{"formula": "Na4Y3MoO8", "sg": "No. 166", "xc": "r2SCAN+U", "distance to the next valence band of its spin [eV]": 0.12}
{"formula": "Cs3Ba2PuO6", "sg": "C2/m", "xc": "r2SCAN", "distance to the next valence band of its spin [eV]": 0.01}
{"formula": "Cu2Br3Cl", "sg": "C2/m", "xc": "r2SCAN+rVV10", "distance to the next valence band of its spin [eV]": 0.05}
{"formula": "CoGaAlS4", "sg": "P4122", "xc": "r2SCAN", "distance to the next valence band of its spin [eV]": 0.00}